DFT results

Compound	Space group	Functional	Enthalpy of formation [eV per atom]
BiMg6ScO9	P21/m	r2SCAN+U	-2.86
ordered Cd0.25Zn0.75O	R3m, #160	r2SCAN+rVV10	-1.53